Simulation summary

* bare Cu(111), HfCl4 adsorbed on a full inhibitor layer of FC6H4NH2 (bound by FC6H4NH2 → C6H5NF* + ½ H2; 5.4 per nm²), less one molecule per cell,, 1.48 nm² cell: transition-state theory on r2SCAN+rVV10 (remark: not checked against measurements; with estimated vibrations) Arrhenius desorption activation energy of the intact molecule at 250 °C 0.42 eV, lg(A/s⁻¹) for desorption of the undissociated molecule, T = 250 °C 16.8, base-10 logarithm of the rate constant for desorption of the intact molecule in s⁻¹ at 150 °C 11.9, base-10 logarithm of the rate constant for desorption of the intact molecule in s⁻¹ at 250 °C 12.8
* non-crystalline HfO2 with 6.7 surface OH groups per square nanometer, reaction Hf(NEtMe)4 → HfC12H32N4(H)* (in which the surface's O-H bond parts, with what it took from the surface in brackets; Hf(NEtMe)4 = tetrakis(ethylmethylamido)hafnium) at a full inhibitor layer of butylphosphonic acid (bound by BuPO3H2 + OH* → PC4H10O3* + H2O; 3.3 per nm²), 1.19 nm² periodic slab, gas held at 10 Pa: transition-state theory on r2SCAN+rVV10 (remark: not checked against measurements; an unconfirmed saddle; one patch of a glass that a learned potential made; the product can fall back, so it assumes a further step that takes 1 s; with estimated vibrations) log10 of the net rate per site in s⁻¹ at 150 °C, for this reaction in the absence of competing ones -19.4, log10 of the net rate per site in s⁻¹ at 250 °C, for this reaction in the absence of competing ones -19.2, log10 of the net rate per site in s⁻¹ at 350 °C, for this reaction in the absence of competing ones -19.0
* methylated amorphous SiO2 (a model of SiOCH), with 2.8 Si-CH3 and 1.4 OH per nm², carrying the product of O-H* + Mo(MeCp)(CO)2(NO) → O-Mo(CO)2(NO)* + MeCpH, H2 adsorbed, 1.45 nm² cell, gas at 10 Pa: transition-state theory on r2SCAN+rVV10 (remark: not checked against measurements; one patch of a glass that a learned potential made; the slab may have a lower form) log10(equilibrium coverage) of the molecularly adsorbed species at 250 °C, as a fraction of sites and with reactions neglected -9.6
* clean TiN(100) surface, reaction [C7H6O]* + Mo(CO)6 → [C7H6O]Mo(CO)5* + CO at a full inhibitor layer of benzaldehyde (bound by benzaldehyde → benzaldehyde*; 2.2 per nm²), 1.78 nm² periodic slab, gas held at 10 Pa: transition-state theory on rev-vdW-DF2//r2SCAN+rVV10 (remark: not checked against measurements; a higher saddle may lie on the way; its electronic state is in doubt; no saddle was found; other bonds change too; the products lie above the transition state; with estimated vibrations) log10 of the net rate per site in s⁻¹ at 150 °C, for this reaction in the absence of competing ones -6.3, log10 of the net rate per site in s⁻¹ at 250 °C, for this reaction in the absence of competing ones -5.4, log10 of the net rate per site in s⁻¹ at 350 °C, for this reaction in the absence of competing ones -4.8
* bare Ru(0001), reaction [C6H5N]H* + Hf(OtBu)4 → [C6H5N]Hf(OtBu)3* + tBuOH (Hf(OtBu)4 = tetrakis(tert-butoxo)hafnium) at a full inhibitor layer of aniline (bound by aniline → C6H6N* + ½ H2; 1.9 per nm²), 1.57 nm² cell, gas at 10 Pa: transition-state theory on r2SCAN+rVV10 (remark: not checked against measurements; with estimated vibrations) log10 of the net rate per site in s⁻¹ at 150 °C, for this reaction in the absence of competing ones 3.4, log10 of the net rate per site in s⁻¹ at 250 °C, for this reaction in the absence of competing ones 1.9, log10 of the net rate per site in s⁻¹ at 350 °C, for this reaction in the absence of competing ones 0.8
* bare W(110), reaction C8H17S* + H2O → OctSH + OH* at a full inhibitor layer of 1-octanethiol (bound by OctSH → C8H17S* + ½ H2; 6.1 per nm²), 1.48 nm² cell: RPBE//r2SCAN+rVV10 (remark: r2SCAN+rVV10 missed its lab check on layers' densities and losses; a higher saddle may lie on the way) energy of the transition state with respect to the separated reactants 1.97 eV